Calculated properties

Q: What does DFT-r2SCAN give for ScRh3B2 (P-62m, #189) (remark: metallic, and in good metals electrons carry most of the heat)?
A: The Debye sound velocity is 3.95 km s⁻¹, the maximum speed of sound in any direction is 6.86 km s⁻¹, the min. single-crystal sound speed (all directions) is 3.03 km s⁻¹, the acoustic impedance Z (polycrystal) is 55.4 MRayl and the amorphous limit of the lattice thermal conductivity at room temperature from the Cahill model is 1.17 W/(m·K).

Q: What does an independent-particle absorption spectrum (r2SCAN, shifted to HSE06's gap) give for Rb2GeBr6 (Fm-3m, #225)?
A: The absorption onset (α = 1 μm⁻¹) is 2.33 eV, the high-frequency dielectric constant ε∞ in the independent-particle approximation is 3.61, the spread of the absorption onset energy E_onset between polarisations is 0.00 eV and the calculated absorption onset relative to the band gap is 0.59 eV.

Task: estimate the DFT-r2SCAN result for LaSbO2Se (I4mm, #107).
Answer: static dielectric constant ε0 53.6

Task: estimate the r2SCAN+D4, averaged at 300 K result for platinous sulfide (P42/mmc, #131).
Answer: mean hole effective mass mh* 0.81 mₑ